Computed values

compound  symmetry  measured  method  shear modulus (Hill average) [GPa]  Young's modulus (Hill average) [GPa]  highest zone-centre vibration of the computed cell [cm⁻¹]  Poisson's ratio (Hill average)  longitudinal speed of sound in a polycrystal [km/s]  transverse speed of sound in a polycrystal [km/s]
CaZrO3  Imma  CaZrO3 (Pnma): Young's modulus 180 GPa (ceramic)  rigid-ion Morse (force field)  94.51  242.7  924.1  0.284  8.330  4.576